Calculated properties

Li₃Ag₃In₂Al₄Se₁₂ [I4̄]
functional: PBEsol
maximum phonon frequency at Γ (simulation cell): 376.8 cm^-1
energy relative to the composition-weighted average of Ag₃InAl₂Se₆ and Li₃InAl₂Se₆ in their I4̄ forms: -2.612 meV atom⁻¹
hole eff. mass (directional harmonic avg.): 0.489 m_e

BiSb₃SeTe₅ [R3m]
functional: rVV10
mean atomic volume: 33.6 Å³/atom